Computed values

LDA run on rhombohedral Sb (R-3m), point defect As_Sb, doped with 1.85% arsenic finished: lattice parameter a = 4.299 Å, cell parameter along the c axis = 10.91 Å, ⟨d⟩ from the doped site to its 6 NNs = 3.008 Å, change in average atomic volume = -0.906 %
r2SCAN run on Y3Pt4 (R-3) finished: lattice parameter a = 13.21 Å, cell parameter along the c axis = 5.701 Å
PBEsol run on SnSiO4 (I-4) finished: lattice parameter a = 5.252 Å, cell parameter along the c axis = 7.740 Å, ρ = 3.279 g/cm3, mean nearest-neighbour distance = 1.692 Å, minimum atomic pair distance r_min = 1.643 Å
r2SCAN run on ordered CdS₀.₂₅Se₀.₂₅Te₀.₅ (R3m) finished: lattice parameter a = 4.443 Å, cell parameter along the c axis = 43.57 Å
PBE run on ordered Hf₀.₂₅Zr₀.₂₅Ti₀.₅N (R-3m) finished: lattice parameter a = 3.134 Å, cell parameter along the c axis = 30.47 Å, ρ = 8.101 g/cm3, mean nearest-neighbour distance = 2.189 Å, minimum atomic pair distance r_min = 2.159 Å
PBE run on Sr₄Sn₂BiSbP₄ (Fmm2), point defect Ca_Sr (next to 5 P and 1 Sn), site fraction 1/8 finished: lattice parameter a = 8.813 Å, lattice constant b = 8.823 Å, cell parameter along the c axis = 18.02 Å, ⟨d⟩ from the doped site to its 6 NNs = 3.106 Å, change in average atomic volume = -1.224 %
PBEsol run on ordered Ge₀.₅Si₀.₅O₂ (Cmmm), point defect Cl_O (next to 2 Ge and 1 Si), site fraction 1/16 finished: lattice parameter a = 6.397 Å, lattice constant b = 6.211 Å, cell parameter along the c axis = 2.835 Å, ⟨d⟩ from the doped site to its 3 NNs = 2.194 Å, change in average atomic volume = 8.932 %
PBEsol run on ordered Hf₀.₅Ti₀.₅O₂ (Pmn2₁) finished: lattice parameter a = 3.891 Å, lattice constant b = 6.221 Å, cell parameter along the c axis = 9.234 Å, ρ = 4.314 g/cm3, mean nearest-neighbour distance = 1.884 Å, minimum atomic pair distance r_min = 1.787 Å [expt.: Hf0.5Ti0.5O2 (Pbcn): density 7.21 g/cm³]
PBEsol run on Na4LiF5 (R-3m), Hg substituting for Na (site 1 of 2), 1 in 12 finished: lattice parameter a = 3.234 Å, cell parameter along the c axis = 40.02 Å, ⟨d⟩ from the doped site to its 6 NNs = 2.504 Å
PBE run on titanium molybdenum nitride (TiMo₃N₄) (P-6m2), point defect O_N (next to 6 Mo), (0001)-oriented, in-plane biaxial strain of +1.5%, 1 of 16 sites doped finished: lattice parameter a = 2.899 Å, cell parameter along the c axis = 11.26 Å, ⟨d⟩ from the doped site to its 6 NNs = 2.275 Å, change in average atomic volume = 0.141 %
PBEsol run on B₂CS (R3m) finished: lattice parameter a = 2.891 Å, cell parameter along the c axis = 14.81 Å, ρ = 3.053 g/cm3, mean nearest-neighbour distance = 1.685 Å, minimum atomic pair distance r_min = 1.575 Å
r2SCAN+D3(BJ) run on NbMoS₂Se₂ (P3m1) finished: lattice parameter a = 3.314 Å, cell parameter along the c axis = 12.53 Å